First-principles data

When SrCaMg4O6 [C2/m] (+0.5% biaxial strain in the (001) plane) is calculated with MS2, the calculated energy band gap is 3.66 eV. When SrTaH7 [P21/m] is calculated with HSEsol, the calculated energy band gap is 2.42 eV. When CS2 [Pnma] (at 1.5 GPa) is calculated with DD-RSH-CAM, the calculated energy band gap is 4.78 eV. We ran r2SCAN-L on the tantalum tungsten rhenium sulfide TaW2ReS8 [Cm] and found that its calculated energy band gap is 0.00 eV. We ran DFT-HSE06 on PdNi3 [C2/m] (spins ferromagnetic) and found that its calculated energy band gap is 0.00 eV. We ran DFT-HSE06 on AlBN2 [Pmm2] and found that its calculated energy band gap is 3.89 eV. When K2SF2Cl4 [I4/mmm] (in the K2SeF2Cl4 lattice) is calculated with DFT-HSE06, the calculated energy band gap is 2.88 eV. When Cr4Sn intermetallic [I4/m] is calculated with HSEsol+SOC, the calculated energy band gap is 0.00 eV. We ran DFT-HSE06 on Sr9Cd4Bi9 intermetallic [Pbam] ((010) in-plane biaxial strain of -1%) and found that its calculated energy band gap is 0.00 eV. When Ga4TeSe3 [P6_3mc] (+1.5% uniaxial deformation along [1-100], cell otherwise fixed) is calculated with HSE06@PBE, the calculated energy band gap is 0.93 eV. When BaCoSeSO8 [Cm] (parallel magnetic moments) is calculated with vdW-DF-cx+U, the calculated energy band gap is 3.14 eV. When the gold gallium sulfide Au2GaS3 [Cc] is calculated with DFT-PBEsol, the calculated energy band gap is 0.00 eV.